DFT results

[rev-vdW-DF2] N(CH₃)₂-precovered (3.9 nm⁻²), Si-terminated NbSi₂(10-12) with adsorbed Si₂H₆, 1.53 nm² cell (remark: the layer rearranges into a higher form than its reference, and a lower one may exist; an adsorbed state may be short-lived): smallest bond length between Si of the adsorbate and Nb of the surface = 2.69 Å, minimum Si-Si bond length between adsorbate and surface = 2.71 Å, smallest bond length between H of the adsorbate and Nb of the surface = 1.86 Å, maximum Si-H bond length within the adsorbate = 1.80 Å, silicon–silicon bond length in the adsorbate = 2.38 Å